DFT results

HSE06 on r2SCAN geometries run on amorphous InGaZnO4, Ga atom (bonded to 4 O; 3.95 Å from the defect) at an O vacancy holding one H (charge +1; as H on metal; the missing O was bonded to 1 Ga and 2 Zn; nearest metals Zn at 1.9 Å, Zn at 2.1 Å, Ga at 2.1 Å, Zn at 2.8 Å and In at 3.3 Å) (remark: such values missed their lab check; a learned potential made the glass; includes a lasting rearrangement of the glass) finished: NQCC C_Q for Ga-71 = -14.8 MHz